Simulation summary

According to AM05, W2AlGaS8 (space group Cm, monoclinic) has a density of states within about 0.4 eV of the Fermi level of 0.188 states/eV per atom.
At the r2SCAN level, BaSrMg2SiGe (space group Imm2, orthorhombic) shows a density of states within about 0.4 eV of the Fermi level of 0.094 states/eV per atom, a highest zone-centre vibration of the computed cell of 288.1 cm⁻¹ and an energy of mixing from BaSrMg2Si2 and BaSrMg2Ge2 in the P4mm structure of -0.026 meV/atom.
At the HISS level, Pd10ZnAg (space group C2/m, monoclinic) shows a density of states within about 0.4 eV of the Fermi level of 0.688 states/eV per atom.
According to PBEsol, BaMnNiAs2 (space group F222, orthorhombic) has a density of states within about 0.4 eV of the Fermi level of 0.718 states/eV per atom, a spin polarisation near the Fermi level of 19.67 % and a largest spin moment on one atom of 2.861 μB.
According to PBEsol, Pd3Pt2AuIn6 (space group Immm) has a density of states within about 0.4 eV of the Fermi level of 0.325 states/eV per atom and a highest zone-centre vibration of the computed cell of 165.8 cm⁻¹.
At the WC level, Pt10InGa (space group C2/m, monoclinic) shows a density of states within about 0.4 eV of the Fermi level of 0.834 states/eV per atom.
At the optB86b-vdW level, Hf2Ti2AsSb (space group I4mm, tetragonal) shows a density of states within about 0.4 eV of the Fermi level of 0.631 states/eV per atom.
According to PBEsol, TaNb3B2C2 (space group Cm, monoclinic) has a density of states within about 0.4 eV of the Fermi level of 0.362 states/eV per atom and a highest zone-centre vibration of the computed cell of 653.4 cm⁻¹.
At the r2SCAN level, Cu3AsS4 (space group P-43m, cubic) shows a density of states within about 0.4 eV of the Fermi level of 0.344 states/eV per atom.
According to PBEsol, NiS (space group Fm-3m, cubic) has a density of states within about 0.4 eV of the Fermi level of 0.691 states/eV per atom and a highest zone-centre vibration of the computed cell of 300.2 cm⁻¹.
According to PBEsol, Ag6SbAsO8 (space group P23, cubic) has a density of states within about 0.4 eV of the Fermi level of 0.371 states/eV per atom and a highest zone-centre vibration of the computed cell of 700.1 cm⁻¹.
At the optPBE-vdW level, NiAsSe (space group Pmn21) shows a density of states within about 0.4 eV of the Fermi level of 0.519 states/eV per atom.
According to LDA, Y2GaSi2 (space group C2/m, monoclinic) has a density of states within about 0.4 eV of the Fermi level of 0.472 states/eV per atom.
At the MVS level, Hf4S5Te3 (space group P3m1, trigonal) (on the lattice of Ti4S5Te3) shows a density of states within about 0.4 eV of the Fermi level of 0.232 states/eV per atom.
At the HSE06 level, Ta6C5 (space group C2/m) shows a density of states within about 0.4 eV of the Fermi level of 0.265 states/eV per atom.
At the PBEsol level, Rh6GaSn (space group Cmmm, orthorhombic) shows a density of states within about 0.4 eV of the Fermi level of 1.008 states/eV per atom, a shear modulus (Hill average) of 95.93 GPa, a Young's modulus (Hill average) of 253.9 GPa, a highest zone-centre vibration of the computed cell of 252.8 cm⁻¹, an energy of mixing from Rh3Sn and Rh3Ga in the I4/mmm structure of 14.40 meV/atom and a Poisson's ratio (Hill average) of 0.323.
At the LDA level, Ti5MoN6 (space group P-3m1, trigonal) shows a density of states within about 0.4 eV of the Fermi level of 0.481 states/eV per atom.
According to LDA, Nb3Pd (space group Cmmm, orthorhombic) has a density of states within about 0.4 eV of the Fermi level of 0.898 states/eV per atom.
According to r²SCAN+D3(BJ), Sn4ZrS9Te (space group P3m1) has a density of states within about 0.4 eV of the Fermi level of 0.151 states/eV per atom.
At the PBEsol level, HfTa2W3C6 (space group P4mm, tetragonal) (on the lattice of HfTa2Nb3C6) shows a density of states within about 0.4 eV of the Fermi level of 0.410 states/eV per atom.
According to HSE06, Zr5TiSn2 (space group I4/mmm, tetragonal) has a density of states within about 0.4 eV of the Fermi level of 0.912 states/eV per atom, a shear modulus (Hill average) of 49.60 GPa, a Young's modulus (Hill average) of 129.1 GPa, a highest zone-centre vibration of the computed cell of 198.7 cm⁻¹, an energy of mixing from Ti3Sn and Zr3Sn in the Pm-3m structure of 20.93 meV/atom and a Poisson's ratio (Hill average) of 0.301.
At the r²SCAN+rVV10 level, CoRh3As4 (space group Pm, monoclinic) shows a density of states within about 0.4 eV of the Fermi level of 0.464 states/eV per atom and an energy of mixing from RhAs and CoAs in the Pnma structure of 17.41 meV/atom.
At the HSE06 level, CrIr3 (space group P2/m, monoclinic) (remark: not the ground state) shows a density of states within about 0.4 eV of the Fermi level of 0.568 states/eV per atom and a largest spin moment on one atom of 3.076 μB.
According to vdW-DF-cx, PtFe2Pd (space group P4/mmm, tetragonal) has a density of states within about 0.4 eV of the Fermi level of 0.777 states/eV per atom, a spin polarisation near the Fermi level of -54.02 % and a largest spin moment on one atom of 2.912 μB.
At the LDA level, Co4NiPtGa6 (space group I4/mmm, tetragonal) shows a density of states within about 0.4 eV of the Fermi level of 0.472 states/eV per atom.
At the LDA level, WTi5C3N3 (space group P4mm, tetragonal) (on the lattice of HfTi5C3N3) shows a density of states within about 0.4 eV of the Fermi level of 0.333 states/eV per atom.
At the PBEsol level, FeS (space group P63/mmc) shows a density of states within about 0.4 eV of the Fermi level of 1.048 states/eV per atom and a highest zone-centre vibration of the computed cell of 405.2 cm⁻¹.
According to PBEsol, Mo3PdSe8 (space group R-3) has a density of states within about 0.4 eV of the Fermi level of 0.601 states/eV per atom, a spin polarisation near the Fermi level of -13.06 % and a largest spin moment on one atom of 1.012 μB.
At the HSE06 level, Ba3Mg3Pd3Zn2Cd (space group Cm, monoclinic) shows a density of states within about 0.4 eV of the Fermi level of 0.473 states/eV per atom and an energy of mixing from BaMgPdZn and BaMgPdCd in the R3m structure of 1.436 meV/atom.
According to LDA (VWN), CaLaTi4Ir6 (space group I4/mmm) has a density of states within about 0.4 eV of the Fermi level of 0.618 states/eV per atom.
According to LDA, Mo2N (space group Pmmn, orthorhombic) has a density of states within about 0.4 eV of the Fermi level of 0.409 states/eV per atom.
According to HSE06, LaAgMg4In (space group P4/mmm, tetragonal) has a density of states within about 0.4 eV of the Fermi level of 0.414 states/eV per atom and a highest zone-centre vibration of the computed cell of 240.1 cm⁻¹.